First-principles data

According to DFT (r2SCAN), cubic Mo-Cr-Ga compound MoCr₄Ga [F-43m] has a Mo 4d partial density of states at the Fermi level per eV per Mo atom of 0.35, a Cr 3d partial density of states at the Fermi level per eV per Cr atom of 0.67, a Ga 4s partial density of states at the Fermi level per eV per Ga atom of 0.016 and a Ga 4p partial density of states at the Fermi level per eV per Ga atom of 0.088.
According to DFT (r2SCAN), tetragonal Ba-Au-In-Sn compound BaAuIn₂Sn [I4mm] has a Ba 5d partial density of states at the Fermi level per eV per Ba atom of 0.33, an Au 5d partial density of states at the Fermi level per eV per Au atom of 0.071, an In 5s partial density of states at the Fermi level per eV per In atom of 0.092, an In 5p partial density of states at the Fermi level per eV per In atom of 0.28, a Sn 5s partial density of states at the Fermi level per eV per Sn atom of 0.015 and a Sn 5p partial density of states at the Fermi level per eV per Sn atom of 0.36.
At the DFT (r2SCAN) level, Ag5Zn6Al [C2/m] shows an Ag 4d partial density of states at the Fermi level per eV per Ag atom of 0.036, a Zn 3d partial density of states at the Fermi level per eV per Zn atom of 0.006 and an Al 3p partial density of states at the Fermi level per eV per Al atom of 0.40.
According to DFT (r2SCAN), Sc3NiIr [Pmmn] has a Sc 3d partial density of states at the Fermi level per eV per Sc atom of 0.99, a Ni 3d partial density of states at the Fermi level per eV per Ni atom of 0.31 and an Ir 5d partial density of states at the Fermi level per eV per Ir atom of 0.24.
At the DFT (r2SCAN) level, Ca2PtSi2 [C2/m] shows a Ca 3d partial density of states at the Fermi level per eV per Ca atom of 0.28, a Pt 5d partial density of states at the Fermi level per eV per Pt atom of 0.22 and a Si 3p partial density of states at the Fermi level per eV per Si atom of 0.40.
At the r²SCAN+rVV10 level, tetragonal In₂GaSe₄ (indium gallium selenide) [I-42m] shows an In 5s partial density of states at the Fermi level per eV per In atom of 0.43, an In 5p partial density of states at the Fermi level per eV per In atom of 0.17, a Ga 4s partial density of states at the Fermi level per eV per Ga atom of 0.007, a Ga 4p partial density of states at the Fermi level per eV per Ga atom of 0.038 and a Se 4p partial density of states at the Fermi level per eV per Se atom of 0.20.
According to DFT (r2SCAN), monoclinic Ta₂V₄Au₃C₃ (tantalum vanadium gold carbide) [C2/c] has a Ta 5d partial density of states at the Fermi level per eV per Ta atom of 0.70, a V 3d partial density of states at the Fermi level per eV per V atom of 1.21, an Au 5d partial density of states at the Fermi level per eV per Au atom of 0.19 and a C 2p partial density of states at the Fermi level per eV per C atom of 0.071.
According to DFT (r2SCAN), tetragonal Ca-La-Mg compound CaLaMg₂ [P4/mmm] has a Ca 3d partial density of states at the Fermi level per eV per Ca atom of 0.35, a La 5d partial density of states at the Fermi level per eV per La atom of 1.15 and a La 4f partial density of states at the Fermi level per eV per La atom of 0.088.
According to DFT (r2SCAN), monoclinic Y-In-Al compound Y₃InAl₃ [C2/m] has an Y 4d partial density of states at the Fermi level per eV per Y atom of 0.82, an In 5s partial density of states at the Fermi level per eV per In atom of 0.024, an In 5p partial density of states at the Fermi level per eV per In atom of 0.22 and an Al 3p partial density of states at the Fermi level per eV per Al atom of 0.25.
According to DFT (r2SCAN), Au5In4Ge [P1] has an Au 5d partial density of states at the Fermi level per eV per Au atom of 0.079, an In 5s partial density of states at the Fermi level per eV per In atom of 0.13, an In 5p partial density of states at the Fermi level per eV per In atom of 0.33, a Ge 4s partial density of states at the Fermi level per eV per Ge atom of 0.062 and a Ge 4p partial density of states at the Fermi level per eV per Ge atom of 0.47.
At the DFT (r2SCAN) level, tetragonal Rh-Pt-Al compound RhPtAl [I4mm] shows a Rh 4d partial density of states at the Fermi level per eV per Rh atom of 0.67, a Pt 5d partial density of states at the Fermi level per eV per Pt atom of 0.35 and an Al 3p partial density of states at the Fermi level per eV per Al atom of 0.14.
According to DFT (r2SCAN), rhombohedral La-Pt compound La₃Pt₄ [R-3] has a La 5d partial density of states at the Fermi level per eV per La atom of 0.62, a La 4f partial density of states at the Fermi level per eV per La atom of 0.063 and a Pt 5d partial density of states at the Fermi level per eV per Pt atom of 0.099.